Computed values

unsupported (100) nanosheet comprising 6 cationic layers of orthorhombic Pca21-Hf0.5Zr0.5O2, polar axis c, Hf and Zr in alternate planes, 1×2 cell, bare, doped with 2 La for Hf and 1 O vacancy per 51 Å² cell, dopants in the outermost cation layer at the face with the lower vacuum level before doping by one-shot HSE06 on r²SCAN+rVV10 orbitals and geometries (remark: the same calculation in r2SCAN+rVV10 missed its lab check; the doped film is only metastable; the doped film is only metastable with the dopants in the middle) → segregation energy from the film's middle (negative if favorable) -1.234 eV per La
unsupported (001) nanosheet comprising 6 cationic layers of orthorhombic Pca21-HfO2, polar axis c, 1×2 cell, with 2 × (OH⁻ added on the positive face and H⁺ added on the negative face), doped with 1 La for Hf and 1 F for O per 52 Å² cell, dopants in the outermost cation layer at the polarization's positive face by r²SCAN+rVV10 (remark: this method missed its lab check) → segregation energy from the film's middle (negative if favorable) -1.595 eV per La
a free-standing (-111) film of 6 cation layers cut from monoclinic (P21/c) ZrO2, bare, doped with 2 La for Zr and 1 O vacancy per 44 Å² cell, dopants in the second cation layer by r²SCAN+rVV10 (remark: this method missed its lab check) → segregation energy from the film's middle (negative if favorable) -0.267 eV per La